First-principles data

compound	space group	system	theory	remark	result
Al adatom (single) on Al(111), top layer Al_3Mo in composition	-	-	transition-state theory on PBEsol	not checked against measurements; the added element's arrangement is assumed	site-to-site jump frequency per path along the easiest direction at 25 °C 1900 s⁻¹; site-to-site jump frequency per path along the easiest direction at 100 °C 140000 s⁻¹; site-to-site jump frequency per path along the easiest direction at 250 °C 1.8e+07 s⁻¹; site-to-site jump frequency per path along the easiest direction at 400 °C 2.6e+08 s⁻¹
SiH3CH3 adsorbed on Si-terminated Mo5Si3(110)	-	-	rev-vdW-DF2	this method missed its lab check; some starts fell apart, so it may be short-lived	adsorption energy (negative values indicate binding) -1.25 eV; formation energy E_f with respect to gaseous CH4, SiH4 and H2 -1.01 eV
pre-reactive complex for gas-phase ligand exchange between WO2Cl2 and Ga(CH3)3 to form WO2(CH3)Cl and Ga(CH3)2Cl	-	singlet	PW6B95-D3(BJ)//ωB97X-D3(BJ)	not checked against measurements	enthalpy relative to the separated reactants at 298 K -21.4 kJ mol⁻¹
RhAl	Pm-3m, #221	in tension along [110], other stresses relaxed	r2SCAN meta-GGA	past the first instability in r2SCAN	ΔV/V0 at 10% tensile strain 5.7 %; ΔV/V0 at 12.5% tensile strain 7.4 %; ΔV/V0 at 15% tensile strain 9.1 %; ΔV/V0 at 17.5% tensile strain 10.9 %; ΔV/V0 at 20% tensile strain 12.7 %; ΔV/V0 at 22.5% tensile strain 14.5 %
amorphous In-Zn oxide (In:Zn = 1:1)	-	In atom (bonded to 5 O; 2.58 Å from the defect) at interstitial H (charge +1; as a hydroxyl; nearest metals In at 2.6 Å, In at 2.7 Å, In at 2.7 Å, In at 2.8 Å and In at 2.9 Å)	r2SCAN meta-GGA	not checked against measurements; a learned potential made the glass; without the cell's charged background, about 0.2 eV higher per unit of positive charge; with the core hole its sign may differ	initial-state In 1s binding energy relative to the average for indium in the defect-free film 0.12 eV; In 1s binding energy shift without final-state effects, relative to the same atom in the absence of the defect 0.27 eV
m-ZrO2	-	Mg_Zr–Sc_Zr, charge -1, atom: Sc with 6 O at 2.08 to 2.26 Å, part of the defect	HSE06 ΔSCF on r2SCAN geometries	such values missed their lab check, which had only other elements	Sc 2p core-level binding energy shift relative to substitutional Sc on the Zr site in charge state -1 0.03 eV
hydroxylated m-HfO2(-111) with 2.3 terminal and 2.3 bridging OH groups per nm²	-	reaction O-Zr(NMe2)3* + H2O → O-Zr(NMe2)2(OH)* + HNMe2 (co-reactant's ligand exchange; following O-H* + Zr(NMe2)4 → O-Zr(NMe2)3* + HNMe2; the grafted Zr is bonded to two O of the surface), 1.31 nm² cell	transition-state theory on r2SCAN+rVV10	this method missed its lab check on barriers; the barrier may be largely the molecule's release from another site	log10 r (r in s⁻¹ per free site), from the gas phase at 1 Torr and 400 °C 1.3; log10 k_ads→TS (k in s⁻¹) at 100 °C -5.1; log10 k_ads→TS (k in s⁻¹) at 200 °C -1.3; log10 k_ads→TS (k in s⁻¹) at 300 °C 1.2; log10 k_ads→TS (k in s⁻¹) at 400 °C 2.9
hydrogen-passivated Si0.5Ge0.5(100)-2×1 surface with a single H bonded to every dimer atom	-	etch step (*Ge)2(*SiH)Ge• + IF5(g) → (*Ge)2(*SiH)GeF + IF4(g) (the dangling bond taking F from IF5), 1.22 nm² cell	HSE06-D3(BJ)//r2SCAN+rVV10	not checked against measurements; one random arrangement of the alloy; other bonds change too	E_rxn (non-interacting products minus non-interacting reactants) -0.81 eV; reaction energy from separated reactants to adsorbed products -2.56 eV; desorption energy of the gas-phase product 1.75 eV
Ga dangling bond (backed by two As and one O) with added F near the interface of Al2O3 on Ga-terminated GaAs(001)	-	0.5 Å into the GaAs from interface 2, the lower cation-terminated (001) face of GaAs against Al2O3	HSE06 hybrid DFT	one site in one model	net spin polarization N↑ − N↓ in charge state 0 0.00 μ_B; minimum bond length at the F atom (F–Ga bond), charge state 0 1.802 Å; intrinsic atomic orbital (IAO) partial charge of F in charge state 0 -0.54 e
amorphous SiO2 with 4.1 OH per nm²	-	band of the Si-O stretch of OH bonded to Si (mixed with the bend of OH bonded to Si; motion of the slab's own bonds; the lower in wavenumber of 2 such; one mode per cell) at the reacting site after the step O-H* + SiCl4 → O-SiCl3* + HCl, 1.5 nm² cell	DFT (PBEsol)	not checked against measurements; one small patch, and a learned potential made the glass; another conformer than in r2SCAN+rVV10; the product may have lower forms	IR intensity per cell with the field normal to the surface 55 km/mol
ZnSnO3 with an amorphous structure	-	reaction Zn-O + NH3 → Zn-NH2 + H-O of one molecule with one Zn-O bond, at one 1.92 Å bond picked for a low transition state, with the attacked Zn bonded to 4 O, and the leaving O to 2 Zn and 1 Sn at angles of 123° and 125° to the bond	rev-vdW-DF2 on r2SCAN+rVV10 geometries	barely checked against measurements; a learned potential made the glass; other bonds change too; probably about 0.2 eV too low, to judge by coupled cluster on molecules; the search is unsure in glasses with a metal; the attacked bond doesn't fully break	transition-state energy relative to the gas-phase molecule and pristine glass 1.10 eV
the reaction SiH3CH3* → SiH2CH3* + H* on Si-terminated NbSi2(10-12) precovered with 7.8 CH3 per nm²	-	1.53 nm² cell	optB88-vdW//rev-vdW-DF2	the same calculation in rev-vdW-DF2 missed its lab check on clean surfaces' barriers; the barrier may be far too high, as the path may not begin at the reactant's lowest pose; the surface itself rearranges; the layer rearranges into a higher form than its reference, and a lower one may exist; may include a further rebuilding of the surface; it binds differently on the clean surface	ΔETS relative to the clean surface (gas-phase reference for both) 0.89 eV
reaction Al(CH3CH(CH2)CH3)2(MeCp)* → Al(CH3CH(CH2)CH3)(MeCp)* + CH3CH(CH2)CH3* on Al-terminated D023-ZrAl3(110)	-	-	RPBE//rev-vdW-DF2	this method puts whole depositions too far uphill	reaction energy E_rxn, non-interacting separate adsorbates -0.86 eV
near-interface Ge dangling bond backed by three Ge, GeO2 on Ge(001)	-	0.9 Å into the Ge from interface 1, total charge 0, reaction: Ge• + H2O → Ge-OH + H	r2SCAN meta-GGA	one path at one site in one model; the bonds that change differ from those named; the released atom ends up bonded, not free; may include a change elsewhere in the stack; only H's modes are counted; not checked against measurements	ZPE correction to the forward barrier (H) -0.219 eV; zero-point energy contribution to the forward reaction barrier for deuterium -0.155 eV; ZPVE correction to the reverse reaction barrier with H -0.114 eV; ZPVE correction to the reverse reaction barrier with D -0.080 eV; reaction-energy shift from zero-point motion for ¹H -0.106 eV; ZPE correction to ΔE_rxn with D in place of H -0.075 eV
amorphous InGaZnO4 of low density (4.75 g/cm³)	-	Ga atom (neighbours O at 1.84, 1.85, 1.89 and 2.02 Å; nearest metal Zn at 2.78 Å; 2.25 Å from the defect) at an O vacancy with one H 4.1 Å away (charge 0; as H on metal; the missing O was bonded to 1 In and 2 Ga; the metals nearest to the vacant site are In at 1.7 Å, Ga at 2.3 Å, Zn at 2.3 Å, Zn at 3.8 Å and Ga at 3.8 Å)	LAK on r2SCAN geometries	not checked against measurements; a learned potential made the glass; the isotropic part lacks core polarization; this form is never the stable one in HSE06	⁶⁹Ga isotropic hyperfine coupling constant 13.9 MHz; principal hyperfine parameter Aii(⁶⁹Ga), smallest by absolute value -1.2 MHz; intermediate-magnitude principal component of the gallium-69 hyperfine interaction -3.8 MHz; largest-magnitude principal value of the ⁶⁹Ga hyperfine tensor 46.7 MHz
one chlorine atom introduced into the amorphous Ru72B28 structure	-	mean over cells, without zero-point energy	RPBE on rescaled r2SCAN geometries	not checked against measurements; one hop may have a higher saddle; leaves out a cell with no converged saddle; for H in metallic glasses such barriers are mostly above the measured ones; a learned potential made the glass	activation energy for permeation per atom relative to Cl2 gas 4.69 eV
oxidative addition reaction RhCl(PF3) + CH3OH → RhH(CH3O)Cl(PF3) in the gas phase	-	-	r2SCAN-D4//ωB97X-D3(BJ)	the same calculation in ωB97M-V missed its lab check on activation energies	Δ‡H at 298 K (singlet PES, referenced to separated reactants) -34.0 kJ mol⁻¹
H_i near the a-HfO2/a-Al2O3 interface	-	2.7 Å into the amorphous HfO2 from interface 1, bonded to 1 O at charge +1, bonded to 2 Hf at charge -1	TASK	one site in one model; includes a wider rearrangement of the stack; the H stays a proton, with its electrons on the stack's own atoms; its depth differs with its charge; the same calculation in HSE06 missed its lab check	effective correlation energy U_eff at charge state 0 -3.38 eV
gas-phase ligand-exchange reaction Hf(CH3)3I + Al(CH3)3 → Hf(CH3)4 + Al(CH3)2I	-	-	ωB97X-D3(BJ)	-	change in entropy from reactants to products at 298 K and 1 bar 2.0 J/(mol K); ZPE correction to ΔH_rxn -2.1 kJ mol⁻¹
hexagonal La2O3	P-3m1, #164	Al_La–N_O, charge +2, at a 4-fold site of O, C1 symmetry, local vibrational mode: the 2nd highest of 5	r2SCAN meta-GGA	-	kinetic energy distribution (KED) fraction for the Al atom in the defect 0.44; KE(O)/KE(mode) for O at 1.78 Å from defect Al (higher ratio of 2 such atoms) 0.28; fraction of the mode's kinetic energy on an O atom 1.78 Å from the defect's Al (smaller fraction of 2 such atoms) 0.23; polar angle θ of the displacement relative to c (defect Al) 84 deg
polar orthorhombic (Pca21) Hf0.75Zr0.25O2 with Y on 12.5% of the cation sites and compensating vacancies on 3.12% of the O sites	-	stress-free, one quasi-random Hf21Zr7Y4O62 cell, uniform polarization reversal with oxygen crossing the cation planes, through Pbcm	HSE06 on r2SCAN+rVV10 geometries	not checked against measurements	polarisation switching barrier 197.7 meV per formula unit
a-GaZnO (Ga:Zn = 5:1)	-	Ga atom (bonded to 4 O; 3.37 Å from the defect) at interstitial H (charge -1; as H on metal; nearest metals Ga at 1.7 Å, Ga at 1.9 Å, Ga at 2.7 Å, Ga at 3.3 Å and Ga at 3.4 Å)	r2SCAN meta-GGA	not checked against measurements; a learned potential made the glass; usually not the lowest form at this charge; without the cell's charged background, about 0.2 eV higher per unit of positive charge; with the core hole its sign may differ	initial-state Ga 1s binding energy relative to the average for gallium in the defect-free film 0.11 eV; Ga 1s binding energy shift without final-state effects, relative to the same atom in the absence of the defect -0.10 eV
Ir_i in a-C:H with 36 at.% H	-	charge +1, Fermi level at mid-gap, mean over cells' lowest sites	PBEsol on r2SCAN geometries	not checked against measurements; the glass is a bond-switching model; charge or spin leaves the guest in some cells	dissolution energy relative to bulk Ir 3.13 eV; E_sol (ref. free Ir atom) -5.25 eV
zinc blende ZnO with Mn on 25% of the cation sites	-	stress-free, one quasi-random Zn36Mn12O48 cell	DFT (PBEsol)	not checked against measurements; an electronic state is unsure; a structure has almost no gap, so the k-mesh may be too coarse	ΔE relative to wurtzite 10.0 meV per formula unit
the transition state of the gas-phase insertion Pt(MeCp)(CH3)3 + GeH2 → Pt(GeH2CH3)(MeCp)(CH3)2	-	singlet path	ωB97X-D3(BJ)	-	imaginary frequency ν‡ (absolute value) 196 1/cm; length of the additional C-Ge bond between the two reactants 4.32 Å; Mayer bond order of the additional C–Ge bond between the two reactants 0.17; sum of Hirshfeld atomic charges Σq over the fragment from reactant 1 0.05 e
O vacancy with added N near the interface of monoclinic HfO2(001) on amorphous SiO2	-	2.5 Å into the monoclinic HfO2 from interface 1	TASK	one site in one model; includes a wider rearrangement of the stack; the same calculation in HSE06 missed its lab check	height of the +4/+3 charge-state transition level above the valence band maximum of monoclinic HfO2 0.40 eV; height of the +3/+2 charge-state transition level above the valence band maximum of monoclinic HfO2 0.05 eV
amorphous AlF3	-	ligand transfer F* + SiHCl(CH3)2 → Cl* + SiHF(CH3)2, which hands Cl to a top Al atom (originally bonded to 5 F), 1.39 nm² cell	HSE06-D3(BJ)//r2SCAN+rVV10	not checked against measurements; one site of one small amorphous model	energy of the lowest-energy bound state located relative to the separated reactants -1.53 eV; reaction energy from the most stable bound state found to the separated products 1.46 eV
zinc-blende ZnS(110) with 1 ML of H2S (one per surface Zn), one-third dissociated into SH and H	-	those unreacted S-H bonds that were held in place (6 per cell) around the step S-H* + SiMe3(NMe2) → S-SiMe3* + HNMe2, 1.2 nm² cell	finite-field PBEsol	not checked against measurements; the product may have lower forms; each bond is taken as a local mode	summed IR stretch intensity (after the step, E ⊥ surface) 58 km/mol
adsorbate-free W(110)	-	band of the W-C stretch of CH bonded to two C and W (mixed with the symmetric W-C stretch of CH bonded to two C and two W; C-C stretch of CH bonded to two C and W; the lower in wavenumber of 2 such; one mode per cell) at the reacting site after the step RuCp2 → Ru(C5H5)* + C5H5*, 1.1 nm² cell	r2SCAN+rVV10	not checked against measurements; the product may have lower forms	IR intensity per cell with the field normal to the surface 0.0 km/mol
amorphous In-Zn oxide (In:Zn = 1:3)	-	O atom (neighbours Zn at 1.96 Å (which has 4 O), Zn at 1.97 Å (3 O), Zn at 2.06 Å (5 O), In at 2.18 Å (4 O); 2.49 Å from the defect) at an O vacancy holding one H (charge -1; as H on metal; the missing O was bonded to 1 In and 3 Zn; nearest metals In at 1.7 Å, Zn at 1.9 Å, Zn at 2.0 Å, Zn at 2.2 Å and Zn at 3.1 Å)	HSE06 ΔSCF on r2SCAN geometries	not checked against measurements; a learned potential made the glass; it may ionize in a larger cell; metals trap two of the electrons, and in HSE06 such forms are almost never as stable as charge +1; without the cell's charged background, about 0.2 eV higher per unit of positive charge	ΔBE(O 1s) relative to the O mean in the defect-free film -0.41 eV
reaction Ni(Me-amd)2* + H* → Ni(Me-amd)* + HMe-amd* on Ni/Si-terminated NiSi(111) precovered with 2.6 H per nm²	-	1.54 nm² cell, HMe-amd: N,N'-dimethylacetamidine, Me-amd: N,N'-dimethylacetamidinate	rev-vdW-DF2	this method missed its lab check on clean surfaces' barriers; the clean surface's cell may differ in width	ΔETS relative to the clean surface (gas-phase reference for both) 0.23 eV
gaseous MoCl3	-	name: molybdenum trichloride	binary-encounter-Bethe (BEB) theory on G0W0 levels//ωB97X-D3(BJ)	not checked against measurements	electron-impact total ionization cross section (TICS) at 70 eV 15.2 Å²; electron-impact total ionization cross section (TICS) at 100 eV 14.6 Å²; electron-impact total ionization cross section (TICS) at 200 eV 11.4 Å²; electron-impact total ionization cross section (TICS) at 500 eV 6.57 Å²; electron-impact total ionization cross section (TICS) at 1000 eV 3.95 Å²